Computed values

With r²SCAN+rVV10, we obtain for the etch step *Ni + *Cl → NiCl(g) (the Ni is an adatom, and takes Cl from the terrace) on Ni(111) with 1.2 Cl per nm² on its terrace (0.83 nm² cell) a Ni-Cl distance at the transition state (a bond that the reaction forms) of 2.91 Å, a Ni-Cl distance at the transition state (a bond that the reaction breaks, shorter of two) of 2.33 Å, a Ni-Cl distance at the transition state (a bond that the reaction breaks, longer of two) of 2.37 Å and a lower bound on the transition state's imaginary frequency of 54 cm-1.